1. Ag8In3Sn [R3m], +1% uniaxial strain along [0001]: HSE12 density of electronic states g(E) within roughly 0.4 eV on either side of the Fermi level 0.289 states/eV per atom, ΔE vs. the undeformed cell 0.388 meV atom⁻¹, uniaxial normal stress (compression negative) 0.734 GPa
2. As3Ga8Sb5 [R3m, rhombohedral], constrained to the In8As3Sb5 lattice: DFT (PBEsol) density of electronic states g(E) within roughly 0.4 eV on either side of the Fermi level 0.117 states/eV per atom